The (100) surface of Cu4 Sn4 Y3 (Immm, No. 71) (top layer Cu4 Sn4 Y3, then Cu4 Sn4 Y3) was studied in r2SCAN meta-GGA, where its outward shift δz of outer Cu atoms with respect to mid-slab equals -0.25 Å and its outward shift δz of outer Sn atoms with respect to mid-slab equals 0.23 Å.
Within r2SCAN+U, the (010) surface of BaVAs2O8 (P21/c) (ending in O over O, As and O) is found to have an outward shift δz of outer O atoms with respect to mid-slab of 0.13 Å.
Within r2SCAN meta-GGA, the (011) surface of NbPSe (Immm) (ending in Se over P) is found to have an outward shift δz of outer Se atoms with respect to mid-slab of 0.19 Å.
The (101) surface of Co1 Hf4 P1 (P4/mcc, No. 124) (top layer 2 Hf, then CoP) was studied in r2SCAN meta-GGA, where its outward shift δz of outer Hf atoms with respect to mid-slab equals -0.14 Å.
Within r2SCAN meta-GGA, the (110) surface of Li2O2 (lithium peroxide) (C2/m, No. 12) (top layer Li, then O) is found to have an outward shift δz of outer Li atoms with respect to mid-slab of -0.09 Å.
Within r2SCAN meta-GGA, the (110) surface of Sm3 Tl5 (Cmcm, No. 63) (top layer Tl, then Tl and 2 Sm) is found to have an outward shift δz of outer Tl atoms with respect to mid-slab of 0.12 Å.
The (10-11) surface of Bi1 K1 Se2 (R-3m, No. 166) (top layer a half-occupied layer of Bi, then Se) was studied in r2SCAN+rVV10, where its outward shift δz of outer Bi atoms with respect to mid-slab equals -0.35 Å.
The (110) surface of N3 Ti4 (Cmmm, No. 65) (top layer a half-occupied layer of N, then 2 Ti) was studied in r2SCAN meta-GGA, where its outward shift δz of outer N atoms with respect to mid-slab equals -0.16 Å.
The (010) surface of double perovskite lanthanum magnesium titanate (top layer 2 O, then La) was studied in r2SCAN meta-GGA, where its outward shift δz of outer O atoms with respect to mid-slab equals -0.25 Å.
Within r2SCAN meta-GGA, the (100) surface of Cu1 Ge2 Hf1 (P4/nmm, No. 129) (top layer Cu1 Ge2 Hf1, then Cu1 Ge2 Hf1) is found to have an outward shift δz of outer Hf atoms with respect to mid-slab of -0.17 Å, an outward shift δz of outer Cu atoms with respect to mid-slab of -0.10 Å and an outward shift δz of outer Ge atoms with respect to mid-slab of 0.08 Å.
Within r2SCAN+U, the (100) surface of As1 Bi1 Co1 O5 (P-1, No. 2) (top layer BiO, then O) is found to have an outward shift δz of outer Bi atoms with respect to mid-slab of -0.13 Å and an outward shift δz of outer O atoms with respect to mid-slab of -0.01 Å.
Within r2SCAN meta-GGA, the (10-10) surface of ZnMoN2 (P63mc) (ending in ZnMoN2 over ZnMoN2) is found to have an outward shift δz of outer Zn atoms with respect to mid-slab of 0.62 Å and an outward shift δz of outer Mo atoms with respect to mid-slab of -0.11 Å.
Within r2SCAN meta-GGA, the (110) surface of Ag16 Ca6 N1 (Im-3m, No. 229) (top layer a half-occupied layer of Ag, then 4 Ag) is found to have an outward shift δz of outer Ag atoms with respect to mid-slab of -0.28 Å.
The (100) surface of NdBi (Fm-3m) (ending in NdBi over NdBi) was studied in r2SCAN+rVV10, where its outward shift δz of outer Nd atoms with respect to mid-slab equals -0.12 Å and its outward shift δz of outer Bi atoms with respect to mid-slab equals 0.10 Å.
Within r2SCAN+U, the (01-1) surface of rhodonite (MnSiO3) (P-1) (ending in half a plane of O over Mn (out of MnO), O (out of MnO), half a plane of O and Si) is found to have an outward shift δz of outer O atoms with respect to mid-slab of 0.04 Å.
The (111) surface of delta′-LiAl3 (Pm-3m) (ending in LiAl3 over LiAl3) was studied in r2SCAN meta-GGA, where its outward shift δz of outer Li atoms with respect to mid-slab equals 0.13 Å and its outward shift δz of outer Al atoms with respect to mid-slab equals -0.06 Å.